Formula, System, Method, Remark, Result
Ge(111):H (1 H per top Ge), "etch step (*Ge)GeHF2 + HF(g) + H2O(g) → *GeH + GeHF3(g) + H2O(g) (HF breaking the last Ge-Ge back bond, with H2O as the proton's relay), 1.25 nm² supercell", HSE06-D3(BJ)//r2SCAN+rVV10, "its k-points omit Γ, so the gap may be too wide", lowest unoccupied energy level of the slab relative to vacuum after the reaction step and removal of any gaseous product -3.05 eV
α-Al₂O₃(0001) bearing 15.3 bridging OH per nm² (hydroxylated), "reaction O-H* + O-Al(NMe2)2* → (O)2Al(NMe2)* + HNMe2 (later ligand exchange; following O-H* + Al(NMe2)3 → O-Al(NMe2)2* + HNMe2; the grafted Al is bonded to one O and one OH of the surface), 1.37 nm² surface cell", HSE06-D3(BJ)//r2SCAN+rVV10, -, energy of the slab's lowest unoccupied state relative to the vacuum level after reaction and removal of any gas-phase product -0.92 eV
H-terminated Si(100)-(2×1) (one H per dimer atom), "etch step (*Si)2(*SiH)Si• + HBr(g) → (*Si)2(*SiH)SiBr + H(g) (the dangling bond taking Br from HBr), 1.18 nm² supercell", r2SCAN+rVV10, "its k-points omit Γ, so the gap may be too wide", lowest unoccupied energy level of the slab relative to vacuum after the reaction step and removal of any gaseous product -3.78 eV
otherwise hydrogen-terminated Si(110) surface, "reaction CH3* + H* → CH4(g) (recombinative desorption) at two top atoms that face each other across a trough (Si-CH3 and Ge-H), 1.25 nm² surface cell", HSE06-D3(BJ)//r2SCAN+rVV10, "its k-points omit Γ, so the gap may be too wide", energy of the slab's lowest unoccupied state relative to the vacuum level after reaction and removal of any gas-phase product -3.82 eV